Calculated properties

## AsCoFe in P-62m, Mn at the Fe position, 1 in 9
r²SCAN results
density of electronic states g(E) within roughly 0.4 eV on either side of the Fermi level: 0.646 states/eV per atom
spin polarization near the Fermi level: -31.12 %
total spin magnetic moment of the cell: 27 μB
max. atomic spin moment m<sub>s</sub>: 3.604 μB

## Al<sub>2</sub>Ga<sub>3</sub>P<sub>2</sub>Sb<sub>3</sub> in R3m, neutral Sb on the Ga site (next to 1 P and 3 Sb), 30-atom cell
r2SCAN+SOC results
remark: doubtful: the average over energy may be far from the value at the Fermi level itself, and can even change the other way
density of electronic states g(E) within roughly 0.4 eV on either side of the Fermi level: 0.091 states/eV per atom

## CsPdTe in C2/m, neutral vacant Cs site, 36-atom cell
r²SCAN results
density of electronic states g(E) within roughly 0.4 eV on either side of the Fermi level: 0.421 states/eV per atom

## Ag7AuCuSn2 in Cm
WC results
density of electronic states g(E) within roughly 0.4 eV on either side of the Fermi level: 0.287 states/eV per atom

## Ba<sub>2</sub>InMg<sub>6</sub> in C2/m, Sr at the Ba position, 1 in 8
r2SCAN+SOC results
density of electronic states g(E) within roughly 0.4 eV on either side of the Fermi level: 0.560 states/eV per atom

## Ca2AgIn8 in P4/mmm, neutral In vacancy (site 1 of 3), 33-atom cell
HISS results
density of electronic states g(E) within roughly 0.4 eV on either side of the Fermi level: 0.347 states/eV per atom

## HfNbTe<sub>4</sub> in P-3m1, Bi at the Nb position, 1 in 4
r2SCAN+D3(BJ) results
density of electronic states g(E) within roughly 0.4 eV on either side of the Fermi level: 0.395 states/eV per atom

## La<sub>2</sub>Pt<sub>2</sub>Y<sub>3</sub> in P-1
r²SCAN results
density of electronic states g(E) within roughly 0.4 eV on either side of the Fermi level: 1.106 states/eV per atom

## ZrRh5P in P4/mmm
AM05 results
density of electronic states g(E) within roughly 0.4 eV on either side of the Fermi level: 0.755 states/eV per atom

## manganese disilicide in I4/mmm
PBEsol results
density of electronic states g(E) within roughly 0.4 eV on either side of the Fermi level: 0.349 states/eV per atom
spin polarization near the Fermi level: 54.15 %
max. atomic spin moment m<sub>s</sub>: 0.994 μB
spin-orbit-induced magnetic anisotropy energy (positive for an easy axis): 0.009 meV/atom
K<sub>u</sub>: 0.122 MJ/m³
orbital magnetic moment of the most magnetic element: -0.002 μB

## uranium diboride in P6/mmm, Nb at the U position, 1 in 12
r²SCAN results
density of electronic states g(E) within roughly 0.4 eV on either side of the Fermi level: 0.855 states/eV per atom

## CrB-type ScSi in Cmcm, Bi substituting for Sc, 25% Bi
r²SCAN results
density of electronic states g(E) within roughly 0.4 eV on either side of the Fermi level: 0.472 states/eV per atom

## Sc2AlSi2 in C2/m, Sb substituting for Si, 1 in 12
HISS results
density of electronic states g(E) within roughly 0.4 eV on either side of the Fermi level: 0.330 states/eV per atom

## Mo<sub>5</sub>Ti<sub>2</sub>V in I4/mmm, Ta at the vanadium position, 1 in 4
HSE06 results
density of electronic states g(E) within roughly 0.4 eV on either side of the Fermi level: 0.858 states/eV per atom

## AlLa<sub>5</sub>Mg<sub>4</sub> in P4/mmm
HSE06 results
density of electronic states g(E) within roughly 0.4 eV on either side of the Fermi level: 0.803 states/eV per atom

## AgAl5 in P-3m1, Pb substituting for Al (site 1 of 3), 1 in 20
TM results
density of electronic states g(E) within roughly 0.4 eV on either side of the Fermi level: 0.387 states/eV per atom

## Si<sub>8</sub>Ta<sub>2</sub>TiV in C2
rev-vdW-DF2 results
density of electronic states g(E) within roughly 0.4 eV on either side of the Fermi level: 0.458 states/eV per atom

## CoPt3 in P-6m2, Fe substituting for Co, 1 in 9
r²SCAN results
density of electronic states g(E) within roughly 0.4 eV on either side of the Fermi level: 0.802 states/eV per atom
spin polarization near the Fermi level: -29.49 %
total spin magnetic moment of the cell: 28.99 μB
max. atomic spin moment m<sub>s</sub>: 3.462 μB

## La<sub>6</sub>PtSe<sub>5</sub> in C2/m
HSE12s results
density of electronic states g(E) within roughly 0.4 eV on either side of the Fermi level: 0.485 states/eV per atom

## CoPtSi in P4/nmm
HSE12 results
density of electronic states g(E) within roughly 0.4 eV on either side of the Fermi level: 0.329 states/eV per atom

## AgAu<sub>3</sub>Bi<sub>4</sub>Sr<sub>4</sub> in P-43m
AM05 results
remark: doubtful
density of electronic states g(E) within roughly 0.4 eV on either side of the Fermi level: 0.121 states/eV per atom

## Ga<sub>8</sub>RhSc<sub>2</sub> in Cmmm, Ta at the Sc position, 1 in 6
PBEsol results
density of electronic states g(E) within roughly 0.4 eV on either side of the Fermi level: 0.335 states/eV per atom

## YPt3Ga3 in R-3
r²SCAN results
density of electronic states g(E) within roughly 0.4 eV on either side of the Fermi level: 0.239 states/eV per atom

## cubic Laves phase Cr<sub>2</sub>Ti, Ga at the Ti position, 1 in 8
r²SCAN results
density of electronic states g(E) within roughly 0.4 eV on either side of the Fermi level: 0.704 states/eV per atom